First-principles data

optB88-vdW run on W4Mo in #12, (110)-oriented surface, d_slab = 4.2 Å finished: calculated bandgap = 0.0 eV
PBE run on CdHgTe2 in #160 finished: formation enthalpy = -0.3 eV atom⁻¹
r2SCAN run on epsilon-Ag3Sn in Pmmn, (100) surface, 7.2 Å film finished: work function Φ = 4.5 eV
PBE run on zinc-blende GaN finished: a-axis length = 4.549 angstrom, crystal density = 5.907 g/cm3, ⟨dNN⟩ = 1.970 angstrom, average distance from N to its 4 nearest neighbors = 1.970 angstrom; vs lab value: a = 4.53 Å (zincblende), density 6.095 g/cm³ (zincblende)
PBEsol run on TaInSe2 in #187, (11-20)-oriented surface, d_slab = 5.1 Å finished: ⟨dNN⟩ = 2.643 angstrom, film thickness t from the outermost nuclear positions = 3.822 angstrom, closest atom–atom distance = 2.494 angstrom
PET-OMAD-S (machine-learned potential) run on WSiC2 in #156, neutral C-site vacancy (V_C) (next to 4 Si), -0.5% biaxial epitaxial strain on (0001) (ordered-phase indexing), 32-atom simulation cell, elemental phases as reference finished: defect formation energy = 1.8 eV
r²SCAN+D3(BJ) run on WMo2S3Se3 in Cm, sheet, 1 layer finished: me* = 0.46 m_e
PBEsol run on Te2Se in #1, P-for-Te substitution (P_Te), on 1 of 18 sublattice sites finished: calculated largest gap near EF = 0.233 eV, calculated gap between the highest occupied and lowest unoccupied levels = 0.000 eV
PBE0@PBE run on α-quartz GeO2 in #154, (0001)-oriented surface, d_slab = 9.6 Å finished: calculated smallest valence-to-conduction band gap at the same k-point = 6.109 eV; vs lab value: bulk GeO2 (hexagonal, quartz type, P3121): band gap 6.6 eV
PBE run on GeBi2Te4, Pb-for-Bi substitution (Pb_Bi) in a sheet, at an equibiaxial in-plane strain of +1%, 1 of every 8 replaced (remark: doubtful: the k-mesh, or the interpolation on it, may be too coarse) finished: work function Φ = 4.5 eV
PBEsol run on Sc2AlGaO6 in #146 (remark: doubtful) finished: hole effective mass mh* harmonically averaged over directions = 2.436 m_e
PBEsol run on CSi3 in #156, (11-20)-oriented surface, d_slab = 6.7 Å finished: surface formation energy = 0.8 J/m2
r2SCAN run on Sb3GaSe4Te2, Br-for-Se substitution (Br_Se) (site 3 of 4) in a sheet, on 1 of 8 sublattice sites (remark: doubtful) finished: work function Φ = 4.4 eV
PBEsol run on Ta2VN3 in P-62m, (10-11) surface, 7.2 Å film finished: electronic DOS in a window of about ±0.2 eV centered on the Fermi energy = 0.495 states/eV per atom
PBEsol run on Mg4SnGeSi2N8 in #1 finished: bulk elastic modulus = 157 GPa
vdW-DF-cx run on LaNiC2 in #38, (010)-oriented surface, d_slab = 6.9 Å finished: electronic DOS in a window of about ±0.2 eV centered on the Fermi energy = 0.558 states/eV per atom
LDA run on GeSi2N4 in Cc, neutral Si vacancy (site 1 of 2), 28-atom cell, from the pure elements (remark: doubtful: it includes the strain energy of another functional's geometry) finished: defect formation energy = 10.7 eV
PBEsol run on diamond cubic Si in Fd-3m, (001) surface, 6.8 Å film, hydrogen-capped finished: ionization energy = 5.2 eV
LDA run on SiC in #187, ultrathin sheet, 1-layer finished: ionization energy = 5.3 eV; vs lab value: SiC (cubic, F-43m): ionisation energy 7 eV (photoemission threshold)
PBEsol run on HfTiGe2Si2 in #5, (100)-oriented surface, d_slab = 4.3 Å finished: ⟨dNN⟩ = 2.503 angstrom, film thickness t from the outermost nuclear positions = 2.629 angstrom, closest atom–atom distance = 2.435 angstrom
PET-OMAD-S (machine-learned potential) run on Ti4PdPt3Sn2Si2 in Cmm2 finished: isotropic shear modulus μ (Hill approximation) = 61.88 GPa, E_Hill = 163.4 GPa, highest phonon frequency at q = 0 for the cell used in the calculation = 342.7 cm⁻¹, mixing enthalpy with respect to P-43m Ti4PdPt3Sn4 and P-43m Ti4PdPt3Si4 = 18.73 meV atom⁻¹, Poisson's ratio (Hill) = 0.320, polycrystalline longitudinal sound velocity = 5.072 km/s
rVV10 run on cubic ZrC finished: electronic DOS in a window of about ±0.4 eV centered on the Fermi energy = 0.163 states/eV per atom
PBEsol run on LaYO3 in #156, neutral La-site vacancy (V_La), biaxially strained by +2% in the (0001) plane, cell of 30 atoms finished: net spin magnetic moment per cell = 2.999 μB, maximum site-projected spin moment = 0.263 μB
PBEsol run on β-SnF2 in P212121, (001) surface, 16.3 Å film finished: conduction band minimum below the vacuum level = 2.3 eV